DFT (PBEsol) run on LaScGe (I4/mmm) finished: density of states within about 0.2 eV of the Fermi level = 1.280 states/eV per atom
DFT (PBEsol) run on Hf2RuNi (P4/mmm), (110) surface, 4.5 Å film finished: density of states within about 0.2 eV of the Fermi level = 0.650 states/eV per atom
DFT (PBEsol) run on rutile VO2 (P42/mnm), (100) surface, 4.5 Å film finished: density of states within about 0.2 eV of the Fermi level = 0.388 states/eV per atom, spin polarisation near the Fermi level = 96.98 %, largest spin moment on one atom = 1.020 μB
DFT (PBEsol) run on PdNiSi2 (Pmn2_1), (010) slab, 10.7-Å-thick slab finished: density of states within about 0.2 eV of the Fermi level = 0.335 states/eV per atom
DFT (r2SCAN) run on Al2Pd3 (I4/mmm), (110) surface, 4.4 Å film (remark: doubtful) finished: density of states within about 0.2 eV of the Fermi level = 0.461 states/eV per atom
PW91 run on HfSeTe (P3m1), sheet, 4 layers finished: density of states within about 0.2 eV of the Fermi level = 0.215 states/eV per atom
DFT (r2SCAN) run on HfNbCrN3 (P3m1), (11-20) slab, 6.3-Å-thick slab (remark: doubtful) finished: density of states within about 0.2 eV of the Fermi level = 0.664 states/eV per atom
revPBE+SOC run on Ta (Im-3m) finished: density of states within about 0.2 eV of the Fermi level = 1.402 states/eV per atom, mean Fermi velocity = 5.722 10⁵ m/s
DFT (PBE) run on MnP, thin film exposing the (001) face, approx. thickness 9 Å, As instead of the outermost P finished: density of states within about 0.2 eV of the Fermi level = 0.707 states/eV per atom, spin polarisation near the Fermi level = -13.48 %, largest spin moment on one atom = 2.396 μB
DFT (r2SCAN) run on NiCuAl2 (P4/mmm) finished: density of states within about 0.2 eV of the Fermi level = 0.213 states/eV per atom, mean Fermi velocity = 9.603 10⁵ m/s
DFT (r2SCAN) run on IrGe (Pnma), (001) slab, 6.3-Å-thick slab (remark: doubtful: the average over energy may be far from the value at the Fermi level itself, and can even change the other way) finished: density of states within about 0.2 eV of the Fermi level = 0.426 states/eV per atom
DFT (LDA) run on TiSb2 (I4/mcm) finished: density of states within about 0.2 eV of the Fermi level = 0.318 states/eV per atom